With transition-state theory on RPBE with PBEsol's prefactor, we obtain for a single Ag adatom at a B step (with a triangular microfacet) of Ti(0001) (remark: the same calculation in r2SCAN+rVV10 missed its lab check on barriers) a k$_{hop}$,down per path (T = 25 °C) of 280 s⁻¹, a k$_{hop}$,down per path (T = 100 °C) of 22000 s⁻¹, a k$_{hop}$,down per path (T = 250 °C) of 3.2e+06 s⁻¹ and a k$_{hop}$,down per path (T = 400 °C) of 5.1e+07 s⁻¹. Calculations on a single Mn adatom at an A step (with a square microfacet) of Cu(111) with transition-state theory on RPBE with r2SCAN+rVV10's prefactor (remark: the same calculation in r2SCAN+rVV10 missed its lab check on barriers) yield a k$_{hop}$,down per path (T = 25 °C) of 16000 s⁻¹, a k$_{hop}$,down per path (T = 100 °C) of 680000 s⁻¹, a k$_{hop}$,down per path (T = 250 °C) of 4.8e+07 s⁻¹ and a k$_{hop}$,down per path (T = 400 °C) of 5.1e+08 s⁻¹. With transition-state theory on r2SCAN+rVV10, we obtain for a single Nb adatom at an A step (with a square microfacet) of Al(111) (remark: this method missed its lab check on barriers; the adatom is metastable, as it's lower once it enters or rearranges the surface; functionals disagree on its spin) a k$_{hop}$,down per path (T = 25 °C) of 4e-05 s⁻¹, a k$_{hop}$,down per path (T = 100 °C) of 0.12 s⁻¹, a k$_{hop}$,down per path (T = 250 °C) of 1100 s⁻¹ and a k$_{hop}$,down per path (T = 400 °C) of 170000 s⁻¹. With transition-state theory on r2SCAN+rVV10, we obtain for an isolated Pd adatom at a close-packed step edge of Pt(100) (remark: this method missed its lab check on barriers; the program warned about an electronic state) a k$_{hop}$,down per path (T = 25 °C) of 3.8e-06 s⁻¹, a k$_{hop}$,down per path (T = 100 °C) of 0.015 s⁻¹, a k$_{hop}$,down per path (T = 250 °C) of 190 s⁻¹ and a k$_{hop}$,down per path (T = 400 °C) of 35000 s⁻¹. With transition-state theory on r2SCAN+rVV10 with RPBE's prefactor, we obtain for a single Ir adatom at a B step (with a triangular microfacet) of fcc Co(111) (remark: this method missed its lab check on barriers; the adatom is metastable, as it's lower once it enters or rearranges the surface) a k$_{hop}$,down per path (T = 25 °C) of 1.8e-09 s⁻¹, a k$_{hop}$,down per path (T = 100 °C) of 3e-05 s⁻¹, a k$_{hop}$,down per path (T = 250 °C) of 1.9 s⁻¹ and a k$_{hop}$,down per path (T = 400 °C) of 890 s⁻¹. With transition-state theory on r2SCAN+rVV10 with PBEsol's prefactor, we obtain for one Sb adatom at the triangular-microfaceted B step of the Pd(111) surface (remark: this method missed its lab check on barriers; the program warned about an electronic state; the slab's magnetism may be an artefact) a k$_{hop}$,down per path (T = 25 °C) of 0.027 s⁻¹, a k$_{hop}$,down per path (T = 100 °C) of 17 s⁻¹, a k$_{hop}$,down per path (T = 250 °C) of 26000 s⁻¹ and a k$_{hop}$,down per path (T = 400 °C) of 1.5e+06 s⁻¹. Calculations on an isolated Fe adatom at a close-packed step edge of W(110) with transition-state theory on PBEsol with r2SCAN+rVV10's prefactor (remark: the same calculation in r2SCAN+rVV10 missed its lab check on barriers) yield a k$_{hop}$,down per path (T = 25 °C) of 2.6e-07 s⁻¹, a k$_{hop}$,down per path (T = 100 °C) of 0.0018 s⁻¹, a k$_{hop}$,down per path (T = 250 °C) of 43 s⁻¹ and a k$_{hop}$,down per path (T = 400 °C) of 11000 s⁻¹. Calculations on an isolated Zr adatom at a close-packed step edge of Rh(100) with transition-state theory on r2SCAN+rVV10 with PBEsol's prefactor (remark: this method missed its lab check on barriers; the program warned about an electronic state; the slab's magnetism may be an artefact) yield a k$_{hop}$,down per path (T = 25 °C) of 4.8e-14 s⁻¹, a k$_{hop}$,down per path (T = 100 °C) of 6.7e-09 s⁻¹, a k$_{hop}$,down per path (T = 250 °C) of 0.0050 s⁻¹ and a k$_{hop}$,down per path (T = 400 °C) of 8.9 s⁻¹. With transition-state theory on PBEsol, we obtain for a single Hf adatom at an A step (with a square microfacet) of Ru(0001) (remark: the same calculation in r2SCAN+rVV10 missed its lab check on barriers) a k$_{hop}$,down per path (T = 25 °C) of 0.015 s⁻¹, a k$_{hop}$,down per path (T = 100 °C) of 10 s⁻¹, a k$_{hop}$,down per path (T = 250 °C) of 17000 s⁻¹ and a k$_{hop}$,down per path (T = 400 °C) of 1e+06 s⁻¹. With transition-state theory on PBEsol with r2SCAN+rVV10's prefactor, we obtain for a single Zn adatom at an A step (with a square microfacet) of Re(0001) (remark: the same calculation in r2SCAN+rVV10 missed its lab check on barriers) a k$_{hop}$,down per path (T = 25 °C) of 6.2e+07 s⁻¹, a k$_{hop}$,down per path (T = 100 °C) of 5.2e+08 s⁻¹, a k$_{hop}$,down per path (T = 250 °C) of 5.8e+09 s⁻¹ and a k$_{hop}$,down per path (T = 400 °C) of 2.2e+10 s⁻¹.